compound; symmetry; method; energy relative to the composition-weighted average of Cu2GeSe3 and Cu2GeTe3 in their Cmc21 forms [meV per atom]
ordered Cu2GeTe1.5Se1.5; #1; DFT (PBEsol); 5.001